First-principles data

Compound & Symmetry & Functional & m_e* [m_0] \\
\hline
CaZrTeO6 & P-31c & r²SCAN & 1.00 \\